We ran LDA + Landauer transport on the Co impurity in a Σ3 [1-10](112) symmetric tilt boundary of FCC Rh (taking the place of rhodium atoms, 2.83 solute atoms per square nanometre) (remark: the same calculation in r2SCAN missed its lab check on pure metals' clean boundaries; the functionals differ widely on the added resistance; what a magnetic solute adds depends strongly on the functional; may not be converged) and found that its added area-specific resistance vs. the undoped boundary is 0.032 fΩ m², its Sharvin-corrected specific resistance is 0.416 fΩ m², its average reflection probability R is 49.0 % and its Landauer G/A is 1.177 ×10¹⁵ S/m².
We ran r2SCAN + Landauer transport on the fcc Ir Σ5(001) twist GB with S solute (taking the place of iridium atoms, 1.35 solute atoms per square nanometre) (remark: this method missed its lab check on pure metals' clean boundaries; may not be converged) and found that its added area-specific resistance vs. the undoped boundary is 0.079 fΩ m², its Sharvin-corrected specific resistance is 0.683 fΩ m², its average reflection probability R is 58.1 % and its Landauer G/A is 0.8500 ×10¹⁵ S/m².
When F at the Σ9 (114)[1-10] symmetric tilt boundary in body-centred cubic W (interstitial, 4.69 solute atoms/nm²) is calculated with LAK + Landauer transport (remark: the same calculation in r2SCAN missed its lab check on pure metals' clean boundaries; the solute changed the boundary's structure; may not be converged), the added area-specific resistance vs. the undoped boundary is 0.55 fΩ m², the Sharvin-corrected specific resistance is 2.09 fΩ m², the average reflection probability R is 61.5 % and the Landauer G/A is 0.2943 ×10¹⁵ S/m².
When the B impurity in a Σ3 [1-10](112) symmetric tilt boundary of FCC Cu (interstitial, 6.39 solute atoms/nm²) is calculated with PBEsol + Landauer transport (remark: the same calculation in r2SCAN missed its lab check on pure metals' clean boundaries; the solute changed the boundary's structure; may not be converged), the added area-specific resistance vs. the undoped boundary is 0.205 fΩ m², the Sharvin-corrected specific resistance is 0.309 fΩ m², the average reflection probability R is 25.8 % and the Landauer G/A is 0.8372 ×10¹⁵ S/m².